the reaction Ir(CH2CHCH2)2* + O* → Ir(CH2CHCH2)(CH2CHCH)* + OH* on Ir(111) by r2SCAN+rVV10//rev-vdW-DF2 (remark: the same calculation in rev-vdW-DF2 missed its lab check) -> reaction barrier referenced to the separately adsorbed reactants 1.22 eV
reaction Rh(EtCp)(chd)* + O* → Rh(cyclo[C(CHCH3)CHCHCHCH])(chd)* + OH* on Rh(211) precovered with 7.9 O per nm², 1.78 nm² cell, chd: 1,3-cyclohexadiene by rev-vdW-DF2 (remark: this method missed its lab check on clean surfaces' barriers; the layer rearranges into a higher form than its reference, and a lower one may exist; an adsorbate's ring lies on the surface, and has nearly left its metal) -> reaction barrier referenced to the separately adsorbed reactants 1.07 eV